CsAgTeS₃ in #14 was studied in r2SCAN+rVV10, where its shear modulus G equals 11.3 GPa, its elastic modulus equals 28.6 GPa, its Poisson's ratio ν equals 0.27, its crystal density equals 4.43 g/cc, its bulk modulus (K) equals 20.2 GPa and its universal anisotropy factor AU equals 0.87.
C₇H₆AgF₃N₄O₃S in #4 was studied in r2SCAN+rVV10, where its effective mass of electrons equals 2.20 m0.
Within DFT-r2SCAN, Rb₂Zn(N₃)₄ in #29 is found to have an electron effective mass me* along the b direction of 1.9 m0 and an electron effective mass me* along the c direction of 17 m0.
Within DFT-HSE06, Rb₃Ca₂Br₆F in #139 is found to have a calculated lowest direct bandgap of 5.53 eV and a calculated band gap with SOC of 5.36 eV.